HSE gives the (001) surface plane of triclinic Cu6La4MnS10 [P-1, No. 2] (terminated by a half-occupied layer of S over Cu, from the bulk band edges) an electron affinity of 3.16 eV. r2SCAN with HSE06 band edges predicts that a N-for-O substitution in β-O3PbTe (Wyck. 4a, frac. coords. 0.06 0.88 0.95) has a charge-state transition level (+3/+2) referenced to the VBM of 0.69 eV and a charge-state transition level (+3/+2) under the CBM of 3.13 eV. r2SCAN+rVV10 with HSE06 band edges predicts that a Se-for-I substitution in trigonal BiI3 [P-31m, No. 162] has a zero-phonon line (ZPL) for electron capture at q = 0 of 1.77 eV, a structural relaxation energy after a defect of charge 0 captures an electron of 0.53 eV, a mean phonon energy E_ph for capture of an electron by the 0 charge state of 15 meV, a Huang–Rhys factor S (lower bound, electron capture, q = 0) of 34.8, a classical ΔE_b for nonradiative electron capture at charge 0 of 0.72 eV and an emission peak energy for radiative electron capture in charge state 0 of 1.24 eV. HSE gives a F-for-Se substitution in tetragonal La10Se19 [P42/n, No. 86] (Wyck. 2a, frac. coords. 0.25 0.25 0.25) (remark: further charges may be stable) a charge-state transition level (+1/0) referenced to the VBM of 1.04 eV and a charge-state transition level (+1/0) under the CBM of 0.01 eV.